First-principles data

Calculations on a V_Se^{0} center in GaGeSe in R-3m (Se-rich limit) with r²SCAN+rVV10 yield a formation energy of 3.46 eV.